crystal & functional & remark & binding energy of the free neutral atom to the sheet (positive if bound) [eV] \\
\hline
isolated sulfur adatom on an unsupported 2H-WS$_{2}$ monolayer & r2SCAN+rVV10 & not checked against measurements & 1.87 \\
H adatom on free-standing monolayer SnO & hybrid DFT (HSE06) & not checked against measurements & 1.05 \\
F adatom on free-standing monolayer GaSe & rev-vdW-DF2 & the same atoms are lower as another defect; not checked against measurements & 2.62 \\
an adatom of B on free-standing monolayer 2H-WSe2 & r2SCAN+rVV10 & the same atoms are lower as another defect; not checked against measurements & 2.13 \\
isolated hydrogen adatom on an unsupported 2H-MoTe$_{2}$ monolayer & hybrid DFT (HSE06) & the same atoms are lower as another defect; not checked against measurements & 0.64 \\
N adatom, S side, on free-standing monolayer Janus 2H-MoSSe & hybrid DFT (HSE06) & the same atoms are lower as another defect; not checked against measurements & 0.89 \\
Se interstitial embedded within the layer of free-standing monolayer InSe & hybrid DFT (HSE06) & not checked against measurements & 2.30 \\
interstitial Ni inside the layer in free-standing monolayer 2H-MoS2 & rev-vdW-DF2 & the same atoms are lower as another defect; not checked against measurements & -1.48 \\